DFT (r2SCAN) predicts that the La-Sc compound LaSc4 (#87) has a ρλ product along the least favorable axis of 19.8 ×10⁻¹⁶ Ω m².
DFT (r2SCAN) gives the Ca-Mg-Cu compound CaMg6Cu6 (#71) a ρλ product along the least favorable axis of 12.5 ×10⁻¹⁶ Ω m².